Computed values

| Formula | System | Theory | Remark | Segregation energy E_seg, referenced to the lowest-energy site in bulk Mo (negative means segregation is favorable) [eV] |
|---|---|---|---|---|
| interstitial oxygen at the 48.9° (1 -4 0)/(-10 -2 7) asymmetric Σ51 grain boundary in bcc Mo | stability rank 23 (of 121 sites, from the most stable down) by ML interatomic potential, 0.81 solute atoms per nm² of area | r2SCAN meta-GGA | not checked against measurements | -2.20 |